Calculated properties

With rev-vdW-DF2, we obtain for Al(N(CH₃)₂)(C₂H₅) on the Al-terminated Al₃Ti(110) surface a d(Al_ads–Ti_surf), shortest of 2.72 angstrom, a nearest-neighbor distance from adsorbate Al to surface Al of 2.83 angstrom, a d(N_ads–Al_surf), shortest of 2.00 angstrom, an internal Al-C bond length of the adsorbate of 2.00 angstrom, an internal C-C bond length of the adsorbate of 1.54 angstrom and an internal Al-N bond length of the adsorbate of 2.00 angstrom.
Calculations on Al(CH₃)Br₂ on the γ-TiAl(110) surface terminated by Al with rev-vdW-DF2 (remark: some starts fell apart, so it may be short-lived) yield a d(Al_ads–Ti_surf), shortest of 2.80 angstrom, a nearest-neighbor distance from adsorbate Al to surface Al of 2.93 angstrom, a d(Br_ads–Al_surf), shortest of 2.50 angstrom, a longest Al-Br bond length in the adsorbate of 2.62 angstrom, an internal Al-C bond length of the adsorbate of 1.98 angstrom and an internal C-H bond length of the adsorbate of 1.10 angstrom.
Calculations on AlMe3 adsorbed on bare TiN(111), ending in Ti (coverage 1.08 per nm², intact) with vdW-DF2 (remark: the program warned about an electronic state; may include a change of the slab's magnetic state; at best metastable, as a reacted form is lower in r2SCAN+rVV10) yield a length of the shortest adsorbate-to-surface Al-Ti bond of 2.72 angstrom.
With r2SCAN+rVV10, we obtain for AlH3(NMe3) adsorbed on bare C54-TiSi2(001) (coverage 0.64 per nm², intact) (remark: the thin slab distorts; the surface is metastable, as it has a lower form) a length of the shortest adsorbate-to-surface Al-Ti bond of 3.01 angstrom, a length of the shortest adsorbate-to-surface Al-Si bond of 2.59 angstrom, a length of the shortest adsorbate-to-surface H-Ti bond of 1.85 angstrom, a largest change in d(Al–H) from the free to the adsorbed molecule of 0.184 angstrom and a largest change in d(Al–N) from the free to the adsorbed molecule of 0.074 angstrom.